SevenNet-0+D3(BJ) (machine-learned potential) predicts that CSiO4 (F222) (remark: without LO-TO splitting) has a highest zone-center phonon of 1317 cm⁻¹.
GFN1-xTB (tight binding) predicts that ordered Sn0.5Ge0.5 (#44) (+1% uniaxial strain along [010]) has a volume of 28 Å³ per atom.